hydrogenated amorphous silicon carbide (SiC:H) with 42% H (modelled as Si40C44H60), one HF molecule, at one cell's bottleneck, in a ring of 12 Si and 12 C atoms, centred 1.52 Å from the nearest atom of the undisturbed glass, closest contact H to H 1.15 Å, at the transition state
functional: r2SCAN+rVV10
remark: the glass is a bond-switching model
net Bader charge on the molecule: -0.12 e
guest molecule bond length: 0.977 angstrom
max. glass-atom displacement: 0.62 angstrom
strain energy E_strain of the host glass: 0.59 eV

clean C54-TiSi2(001), C atom (bonded to 3 H and C, and to Ti of the surface; one of 2 alike) of intact adsorbed GaEt3, θ = 0.64 nm⁻²
functional: PBEsol ΔSCF on r2SCAN+rVV10 geometries
remark: its lab check passed, but had no case like this; the thin slab distorts; the surface is metastable, as it has a lower form; at best metastable, as a reacted form is lower
C 1s core-level binding energy (CLBE, Fermi-level reference, aligned to one measured peak): 284.95 eV

solid Ti(NO3)4, molecular crystal, space group P21/c, 4 formula units per primitive cell
functional: r2SCAN-D4//rev-vdW-DF2
remark: the same calculation in rev-vdW-DF2 missed its lab check on differences between like compounds; melting and decomposition are ignored
common logarithm of the equilibrium vapor pressure in Pa at -50 °C: -1.1
common logarithm of the equilibrium vapor pressure in Pa at 0 °C: 2.0
common logarithm of the equilibrium vapor pressure in Pa at 25 °C: 3.1
common logarithm of the equilibrium vapor pressure in Pa at 50 °C: 4.1
sublimation point at 1 Torr: 276 K

aqueous cleavage of the Si-Ge bond of SiH-Ge at a corner of a ten-atom cage cut from silicon and capped with H, as on a (111) face, with Si elsewhere (a cluster model of SiGe) by OH⁻, direct reaction in 1 M etchant without forming an adduct, 3 extra explicit solvent waters
functional: r2SCAN-D4/SMD//B3LYP-D4
remark: this method missed its lab check; the change with temperature is unreliable; ωB97M-V's barriers for Ge and SiGe are far above those from measured etch rates
per-bond log10 TST rate (rate in s⁻¹) for 1 M etchant at T = 80 °C: 4.0

second transition state in the aqueous cleavage of the Si-Si bond of Si(OH)3-SiH3 (a cluster model of silicon) by OH⁻ with N(CH3)4⁺, 3 further explicit waters, etchant at 1 mol/L, its parts already together, associative path; at this point: Si-Si breaks
functional: ωB97M-V/SMD//B3LYP-D4
Wiberg bond order between the central Si and the leaving Si: 0.41
IAO-derived charge of the silicon center: 1.77 e
IAO charge q(Si) of the leaving atom: -0.16 e

bilayer 1T-SnSe2 with antiparallel AbC–CbA stacking order, out-of-plane pressure of 8 GPa, stacking labeled bottom to top, anions in uppercase
functional: rev-vdW-DF2
remark: not checked against measurements; sensitive to the choice of valence shells
enthalpy difference ΔH with respect to the AbC AcB stacking order: 666.90 meV per unit cell
van der Waals gap (distance between facing atomic planes): 3.161 angstrom

free-standing brookite TiO2(100) slab with 6 cation layers, indexing cell 9.2 × 5.4 × 5.1 Å, biaxial strain: +2%, adsorbates: none
functional: r2SCAN+rVV10
remark: not checked against measurements; the k-mesh can miss a band edge
average bulk-based EA of the two surfaces: 5.38 eV

hydroxylated m-ZrO2(-111) surface (4.5 bridging OH/nm²), reaction O-H* + Ru(EtCp)2 → O-Ru(EtCp)* + EtCpH (Ru(EtCp)2 = bis(ethylcyclopentadienyl)ruthenium) at a full inhibitor layer of 3-hexyne (bound by hexyne + H* → C6H11*; 3.0 per nm²), surface cell area 1.33 nm²
functional: r2SCAN+rVV10
remark: not checked against measurements; from a constrained structure, not a true saddle
energy of the transition state with respect to the separated reactants: 4.98 eV
activation energy from the adsorbed state: 5.66 eV
change in transition-state energy due to the inhibitor (inhibited − uninhibited, most favorable site on each): 4.19 eV

Fd-3m germanium host with silicon impurities at 3.12% occupancy of the Ge site (1.4×10²¹ cm⁻³), periodic neutral impurities, r2SCAN lattice of the undoped host, spin-orbit coupling neglected, conduction band minimum taken at the L point
functional: TASK on r2SCAN geometries
remark: not checked against measurements
doping-induced valence band edge shift (aligned at the host cores): -0.019 eV
fraction of spectral weight preserved at the valence band edge: 100 %
Si character at the top of the valence band: 1.9 %
change in CBM energy due to doping, with the host atom cores as reference: 0.009 eV
unfolded spectral weight of the conduction band minimum: 99 %
atom-projected weight of Si at the conduction band edge E_C: 2.6 %

Hf0.5Zr0.5O2:Nb,N (P21/c monoclinic) with 6.25% cation-site Nb and 3.12% anion-site N, no applied stress, one SQS realization with cell contents Hf15Zr15Nb2O62N2
functional: r²SCAN
remark: not checked against measurements
short lattice constant of the pseudocubic cell: 5.127 angstrom
intermediate edge length of the pseudocubic cell: 5.188 angstrom
pseudocubic long-axis length: 5.319 angstrom

CaSi2 (calcium disilicide) (space group R-3m, rhombohedral), Si self-interstitial
functional: r2SCAN + dilute-defect thermodynamics
remark: not checked against measurements
low-T effective defect formation energy, E_f^eff, for the on-stoichiometry crystal: 2.43 eV

the aqueous oxidation of the Ga-P bond of Ga(OH)2(H2O)-PH2 (a cluster model of GaP) by HO2⁻, 3 further explicit waters, etchant at 1 mol/L, multistep oxidation
functional: LC-ωPBE-D3(BJ)/SMD//B3LYP-D4
remark: this method missed its lab check; includes the metal's uptake of water; the metal may hold too few waters
relative Gibbs energy of the post-reaction complex (25 °C, separated reactants as zero): -392.6 kJ/mol